With r2SCAN on r2SCAN+rVV10 geometries, we obtain for a surface O atom (bonded to 3 Hf, and to Hf of the adsorbate; 1.5 Å below the adsorbate-free surface's top heavy atom) beside the adsorbed product of the step O-H* + O-Hf(NMe2)3* → (O)2Hf(NMe2)2* + HNMe2 (earlier: Hf(NMe2)4 binds at O-H and loses NMe2 as HNMe2) on hydroxylated monoclinic HfO$_2$ (-111) facet with 2.3 terminal OH and 2.3 μ-OH groups per nm² (θ = 0.76 nm⁻²) (remark: the product may have lower forms) an atoms-in-molecules (AIM) charge on O in the ground state of -1.37 e and a Bader atomic charge q(O) in the core-hole final state, hole charge counted of -0.83 e. Calculations on a surface O atom (bonded to H and Si, and to B of the adsorbate; donating an H bond to O; level with the adsorbate-free surface's top heavy atom) beside intact adsorbed BH3 on α-cristobalite SiO2(101) with 4.9 single silanols per nm² (coverage 0.61 per nm²) with r2SCAN on r2SCAN+rVV10 geometries yield an atoms-in-molecules (AIM) charge on O in the ground state of -1.51 e and a Bader atomic charge q(O) in the core-hole final state, hole charge counted of -0.95 e. Calculations on an O atom (bonded to W) of intact adsorbed WOCl4 on amorphous Al2O3 with 7.2 OH per nm² (coverage 0.90 per nm²) with r2SCAN on r2SCAN+rVV10 geometries (remark: one small patch, and a learned potential made the glass; the surface is metastable, as it has a lower form; a bond of the surface opens; less sure, as electrons probably drifted into a level that the hole pulls down) yield a Bader atomic charge q(O) in the core-hole final state, hole charge counted of -0.50 e and a Bader electrons gained by the adsorbate upon core-hole creation (overestimates the charge transfer) of 0.17.